compound, symmetry, case, functional, remark, γ_surf [J/m^2]
Ba8AuIn2, C2/m, "(110) surface, 11.2 Å film", r2SCAN, -, 0.45
Ca2Cu2Ga(100) surface, Immm, slab thickness = 6.3 Å, PBEsol, -, 0.97
Ti5Se4(101) surface, I4/m, slab thickness = 12.9 Å, PBEsol, -, 1.58
ordered Hg0.5Zn0.5S(11-20) surface, R3m, slab thickness = 7.9 Å, LDA, doubtful: it includes the strain energy of another functional's geometry, 0.49
Sr2AuCu(010) surface, P21/m, slab thickness = 6.7 Å, r2SCAN, -, 0.64
ZrNi2In5(100) surface, I4/mmm, slab thickness = 10.8 Å, LDA, doubtful: it includes the strain energy of another functional's geometry, 1.39
SrMg3SnN4, Cm, "(010) surface, 5.2 Å film", optPBE-vdW, doubtful: it includes the strain energy of another functional's geometry, 1.63
platinum monosilicide (PtSi), I4/mcm, "(100) face, slab thickness = 8.2 Å", r2SCAN+SOC, doubtful: it includes the strain energy of another functional's geometry, 1.29
HfCo2Al5, I4/mmm, "(100) surface, 7.9 Å film", HSE06, doubtful: it includes the strain energy of another functional's geometry, 2.32
Pd4NiAl5(110) surface, P4/mmm, slab thickness = 8.5 Å, r2SCAN, -, 1.39
Zr5MoRh4(110) surface, P4/mmm, slab thickness = 7.0 Å, r2SCAN, -, 1.80
Ta6WMo5(001) surface, Immm, slab thickness = 13.5 Å, PET-OMAD-S (machine-learned potential), -, 2.90
Ti2CoIn(100) surface, C2/m, slab thickness = 12.3 Å, r2SCAN+rVV10, -, 1.96
NbPtSi(010) surface, Pnma, slab thickness = 5.7 Å, PET-OMAD-S (machine-learned potential), -, 2.40
Ru2GeSi, P21, "(001) surface, 9.5 Å film", LAK, doubtful: it includes the strain energy of another functional's geometry, 1.98
Ba3LaO4(100) surface, I4/mmm, slab thickness = 5.4 Å, r2SCAN+D4, -, 0.33
La2Pt3NiIn2(11-20) surface, P3m1, slab thickness = 11.4 Å, BEEF-vdW, doubtful: it includes the strain energy of another functional's geometry, 0.99
W5Mo7(100) surface, C2/m, slab thickness = 6.7 Å, MACE-MPA-0 (machine-learned potential), -, 3.02
ordered Mg0.6Hg0.4Se(100) surface, I-4m2, slab thickness = 4.3 Å, HISS, doubtful: it includes the strain energy of another functional's geometry, 0.31
Pb7S3Se4(110) surface, C2/m, slab thickness = 8.3 Å, PBEsol, -, 0.42
Ta4PtNi(101) surface, P4/mcc, slab thickness = 5.9 Å, EAM (force field), -, 2.16
Rh3Ga(100) surface, Pmmn, slab thickness = 8.7 Å, HSE06, doubtful: it includes the strain energy of another functional's geometry, 1.73
YMnFeGe2(100) surface, I-4m2, slab thickness = 5.8 Å, r2SCAN, -, 1.65
Ir3Zn(100) surface, I4/mmm, slab thickness = 9.6 Å, r2SCAN, -, 2.69
Sc3Ru2IrAl3, P-62m, "(10-10) surface, 17.6 Å film", HSE06, doubtful: it includes the strain energy of another functional's geometry, 1.66
Heusler TaNi2Al(110) surface, -, slab thickness = 12.6 Å, HSE06, doubtful: it includes the strain energy of another functional's geometry, 2.23
Cu2HgSiSSe3(010) surface, Cm, slab thickness = 4.0 Å, SevenNet-l3i5 (machine-learned potential), -, 0.28
fluorite-type mercury difluoride(110) surface, -, slab thickness = 3.9 Å, BEEF-vdW, doubtful: it includes the strain energy of another functional's geometry, 0.36
AgZnPO4, I-4, "(100) surface, 7.7 Å film", HSE06, -, 0.54
MnCu2Ga(110) surface, Fm-3m, slab thickness = 6.2 Å, BEEF-vdW, doubtful: it includes the strain energy of another functional's geometry, 1.23
Ti2Cu3Al(10-10) surface, P63/mmc, slab thickness = 4.3 Å, EAM (force field), -, 1.58
AgCu3Al2(11-20) surface, P3m1, slab thickness = 5.5 Å, r2SCAN, "doubtful: the cells may differ in a second way, such as a distortion that only some of them made, so their differences needn't come from the stated change", 1.22